First-principles data

formula & symmetry & method & formation energy per atom [eV atom⁻¹] \\
\hline
Sc2RuNi & Fm-3m & DFT-PBEsol & -0.5 \\
Ba4 Cl3 I2 Sb1 & Cm, #8 & DFT-r2SCAN & -2.3 \\
ordered PbS$_{0.25}$Se$_{0.5}$Te$_{0.25}$ & P4/mmm, #123 & DFT (LDA) & -0.5 \\
Al1 Cu1 Ir1 Pd1 & F$\bar{4}$3m, #216 & PET-OMat-S (machine-learned potential) & -0.5 \\